When the etch step CH3F(g) → CH3 (on 1 Ge) + F (on 1 Ge) (CH3F breaking its C-F bond) on clean Ge(100)-p(2×2) with buckled dimers (1.28 nm² supercell) is calculated with RPBE//r2SCAN+rVV10 (remark: not checked against measurements), the activation barrier (from the adsorbed state) is 0.62 eV, the transition-state energy (relative to the separated reactants) is 0.74 eV, the reverse barrier is 2.35 eV and the overall barrier (largest rise from any state to a later one) is 0.74 eV. When methoxo(methyl)bis(methylcyclopentadienyl)hafnium adsorbed on a full inhibitor layer of acetylacetone (enol) (bound by Hacac + OH* → C5H7O2* + H2O; 3.3 per nm²) on amorphous HfO2 with 6.7 OH per nm² (1.19 nm² cell) is calculated with transition-state theory on rev-vdW-DF2//r2SCAN+rVV10 (remark: not checked against measurements; one patch of a glass that a learned potential made; with estimated vibrations), the log10 of the rate constant of molecular desorption in s⁻¹ (150 °C) is 12.1. When an H atom (neighbours In at 1.72 Å (which has 4 O); nearest O at 2.83 and 2.94 Å) at interstitial H (charge -1; as H on metal; nearest metals In at 1.7 Å, Zn at 3.2 Å, Ga at 3.4 Å, Ga at 3.7 Å and Zn at 3.8 Å) in amorphous InGaZnO4 with a low mass density of 4.75 g cm⁻³ is calculated with r²SCAN (remark: such values missed their lab check, which had only other elements; a learned potential made the glass; usually not the lowest form at this charge), the quadrupole coupling C_Q of ²H is 0.060 MHz and the field-gradient asymmetry η is 0.05. When a single Au adatom on a pseudomorphic Au overlayer one atomic layer thick on Ru(0001) is calculated with transition-state theory on RPBE with r2SCAN+rVV10's prefactor (remark: not checked against measurements; the added element's arrangement is assumed; only a scale, as the barrier is under 3 kT), the rate per path of hopping in the easiest direction (25 °C) is 7.6e+10 s⁻¹, the rate per path of hopping in the easiest direction (100 °C) is 1.3e+11 s⁻¹, the rate per path of hopping in the easiest direction (250 °C) is 2.4e+11 s⁻¹ and the rate per path of hopping in the easiest direction (400 °C) is 3.3e+11 s⁻¹. We ran CCSD(T)//ωB97X-D3(BJ) on the gas-phase dissociative electron attachment e⁻ + SnMe3(vinyl) → SnMe2(vinyl) + CH3⁻ (remark: not checked against measurements) and found that its thermochemical threshold energy at 0 K is 2.93 eV. When Ni in place of one Pt atom 1.0 Å below the Si-terminated PtSi(011) surface (axes b < a < c) is calculated with RPBE on rescaled rev-vdW-DF2 geometries (remark: the same calculation in rev-vdW-DF2 missed its lab check on pure metals), the substitution energy (Ni taken from ferromagnetic solid Ni, Pt returned to solid Pt) is 0.59 eV and the segregation energy (from the like site 4.0 Å deep, negative if this site is favored) is 0.24 eV. When a Ga atom (bonded to 4 O at 1.81 to 1.94 Å) in amorphous In-Ga-Zn-O (In:Ga:Zn = 1:1:2) (defect-free quenched configuration #6) is calculated with r²SCAN (remark: such values missed their lab check; a learned potential made the glass; the sign means little, as η is near 1), the quadrupole coupling C_Q of ⁷¹Ga is 20.6 MHz and the field-gradient asymmetry η is 0.93. When the reaction Si-O + HCl → Si-Cl + H-O of one molecule with one Si-O bond in methylated silica glass (SiCOH) with three Si atoms per methyl group (simulation cell Si30C10O55H30) (one site picked for a low-lying TS, d(Si–O) = 1.65 Å, ∠Si–O–Si = 122°, attacked Si bound to 3 O + 1 C, leaving O to 2 Si) is calculated with r2SCAN on r2SCAN+rVV10 geometries (remark: barely checked against measurements; the glass is a bond-switching model; probably about 0.2 eV too low, to judge by coupled cluster on molecules), the transition-state energy (relative to the free gas and the empty glass) is 1.03 eV and the activation barrier (from the molecule's lowest state beside the bond) is 1.25 eV. We ran r2SCAN+rVV10 on bis(cyclopentadienyl)cobalt adsorbed on a-Si3N4 slab terminated by NH2 (4.3 nm⁻²) and NH (4.3 nm⁻²) (surface cell area 1.16 nm²) (remark: one patch of a glass that a learned potential made; the slab has a lower form) and found that its change in the cell's dipole moment on adsorption (positive if its positive end points outward) is 0.06 e Å, its zero-point correction to the adsorption energy is 0.04 eV and its harmonic entropy of adsorption (250 °C, 1 bar) is -170 J/(mol K). When IrH(PF3)3 adsorbed on Si-terminated IrSi(011) (axes b < a < c) is calculated with rev-vdW-DF2, the shortest bond from adsorbate Ir to surface Si is 2.56 Å, the shortest bond from adsorbate Ir to surface Ir is 2.91 Å, the shortest bond from adsorbate H to surface Ir is 1.74 Å, the longest Ir-P bond length within the adsorbate is 2.24 Å, the longest F-P bond length within the adsorbate is 1.58 Å and the Ir-H bond length within the adsorbate is 1.91 Å. When the Pt(PF3)3⁺ + PF3 + 2e⁻ channel in electron ionization of gas-phase Pt(PF3)4 is calculated with ωB97M-V//ωB97X-D3(BJ) (remark: not checked against measurements), the thermochemical threshold energy at 0 K is 9.66 eV. We ran LAK on r2SCAN geometries on an In atom (neighbours O at 2.15, 2.17, 2.27, 2.28 and 2.31 Å; H at 1.80 Å; nearest metal In at 3.04 Å; 1.8 Å from the defect) at interstitial H (charge -1; as H on metal; nearest metals In at 1.8 Å, Zn at 2.3 Å, In at 2.8 Å, Zn at 3.0 Å and Zn at 3.1 Å) in amorphous In-Ga-Zn-O (In:Ga:Zn = 4:2:3) (remark: such values missed their lab check, which had only other elements; a learned potential made the glass; usually not the lowest form at this charge; the sign means little, as η is near 1) and found that its quadrupole coupling C_Q of ¹¹⁵In is 230 MHz and its field-gradient asymmetry η is 0.91. We ran HSE06-D3//r2SCAN+rVV10 on AlMeCl2 adsorbed on bare α-Al2O3(0001) (coverage 0.73 per nm², intact) (remark: not checked against measurements; counts from the monomer, though the vapour can be largely dimers) and found that its adsorption energy (negative if bound) is -5.17 eV. When an O atom (neighbours Ga at 1.86 Å (which has 3 O), Ga at 1.90 Å (4 O), In at 2.10 Å (5 O); 2.29 Å from the defect) at an O vacancy (charge +1; the missing O was bonded to 1 In, 1 Ga and 1 Zn; nearest metals Ga at 1.7 Å, Zn at 2.0 Å, In at 2.5 Å, Ga at 3.1 Å and In at 3.4 Å) in amorphous In-Ga-Zn oxide (In:Ga:Zn = 1:3:2) is calculated with HSE06 on r2SCAN geometries (remark: a learned potential made the glass; this form is never the stable one in HSE06), the net s spin on the atom (in its PAW sphere) is 0.007 electrons and the net p spin on the atom (in its PAW sphere) is 0.041 electrons. When the 8-formula-unit SrTiO3 perovskite supercell with 2 La substituted for Sr and 2 Al for Ti (single SQS, zero stress, space group Cm, pseudocubic a ≤ b ≤ c) is calculated with GGA-PBEsol (remark: not checked against measurements), the lattice constant a is 3.854 Å, the lattice constant b is 3.865 Å, the lattice constant c is 3.865 Å, the volume per formula unit is 57.59 Å³, the mean bond angle at the anions that join octahedra is 169.0 degrees and the largest deviation of a cell angle from 90° is 0.1 degrees. We ran rev-vdW-DF2 on an adlayer of NO on Al-terminated RuAl(100) (1.07 nm² cell) (remark: not checked against measurements; at best metastable in rev-vdW-DF2) and found that its mean adsorption energy per adsorbate (negative if bound) (3.7 per nm²) is -3.21 eV, its mean adsorption energy per adsorbate (negative if bound) (7.4 per nm²) is -3.04 eV and its mean adsorption energy per adsorbate (negative if bound) (8.4 per nm²) is -3.00 eV.